crystal, space group, system, theory, remark, result
diamond cubic Si, Fd-3m, "vacancy of Si next to interstitial F, net spin 0 μB at charge +1 and 1 μB at charge 0", DD-r2SCAN, such values missed their lab check, "Eem^vert (e⁻ capture, initial q = +1) 0.81 eV; vertical electron photoionization energy of the defect in charge state 0 1.00 eV; vertical PL energy, valence band hole captured by the defect at q = 0 0.15 eV; E_abs for hole photoemission to the valence band from q = +1 (vertical) 0.34 eV"
monoclinic HfO2, -, "Hf_i, net spin 1 μB at charge +3 and 0 μB at charge +2", HISS, the host also self-traps holes; such values missed their lab check, "vertical PL energy, valence band hole captured by the defect at q = +2 3.77 eV; E_abs for hole photoemission to the valence band from q = +3 (vertical) 5.50 eV"